| compound | space group | case | theory | remark | result |
|---|---|---|---|---|---|
| Ru3Ir2NiAl2 | P4/mmm | - | WC | - | mean density of states in a window of roughly ±0.2 eV centred on EF 0.705 states/eV per atom |
| hexagonal GeSb4Te7 | P-3m1 | +4.5% shear strain between [11-20] and [1-100] | r²SCAN+rVV10 | doubtful: the gap is so narrow that the bands may be crossed or inverted | calculated min. direct gap 0.134 eV |
| K2Se5 (potassium selenide) | C2/m | - | r2SCAN | - | calculated bandgap energy 0.97 eV |
| LiMgPtAs | F-43m | - | LAK | - | mean density of states in a window of roughly ±0.2 eV centred on EF 0.128 states/eV per atom |
| Zr-Mn-Co-Sn compound ZrMnCoSn | F-43m | - | PBEsol | without LO-TO splitting | highest-frequency Γ mode without LO–TO splitting 237 1/cm |
| ordered In0.75Ga0.25P | R-3m | at 1.5 GPa | r2SCAN | doubtful | mean density of states in a window of roughly ±0.2 eV centred on EF 0.454 states/eV per atom |
| Ag-Au compound Ag5Au3 | Amm2 | - | PBEsol | - | mean density of states in a window of roughly ±0.2 eV centred on EF 0.297 states/eV per atom |
| Ba5Bi2O2 (barium bismuth oxide) | P4/mmm | - | r2SCAN | - | lattice parameter along the a axis 5.391 Å; unit cell dimension c 10.66 Å; ρ_calc 6.091 g/cm³; average distance from each atom to its closest neighbor 2.888 Å |